Computed values

Compound & Space group & Functional & E$_{form}$ [eV/atom] \\
\hline
MoBO3 & P6_3/m, No. 176 & DFT-HSE06 & -2.01 \\
Ge$_2$Mo$_2$N$_5$ & R3m, #160 & DFT-r2SCAN & -0.32 \\
KAsP$_2$O$_7$ & P$\bar{1}$, #2 & DFT-r2SCAN & -2.12 \\
BaPr$_2$Se$_3$ & P$\bar{3}$m1, #164 & r²SCAN+rVV10 & -2.21 \\